A Ru atom (bonded to 7 C, and to N and Si of the surface) of intact adsorbed Ru(EtCp)2 on beta-Si<sub>3</sub>N<sub>4</sub> (0001) (clean surface) (surface coverage 0.67 nm⁻²) was studied in r²SCAN ΔSCF on r²SCAN+rVV10 geometries (remark: its lab check passed, but had no case like this; the surface is metastable, as it has a lower form; partly dissociated, with a bond stretched by over 18%; its calibration, in a metal, may not carry over; less sure for a transition metal in a compound), where its core-level Ru 3d5/2 binding energy (from the vacuum level of the adsorbate-free surface, calibrated to one measured line) equals 286.48 eV.
A surface Ru atom (bonded to 9 Ru, and to C and Ru of the adsorbate; 0.1 Å above the adsorbate-free surface's top heavy atom) beside intact adsorbed RuCp2 on adsorbate-free Ru (0001) facet (surface coverage 0.99 nm⁻²) was studied in RPBE ΔSCF on r²SCAN+rVV10 geometries (remark: its lab check passed, but had no case like this; partly dissociated, with a bond stretched by over 18%), where its core-level Ru 3d5/2 binding energy (from the Fermi level, calibrated to one measured line) equals 279.86 eV and its core-level Ru 3d5/2 binding-energy shift (relative to the substrate's own line) equals -0.14 eV.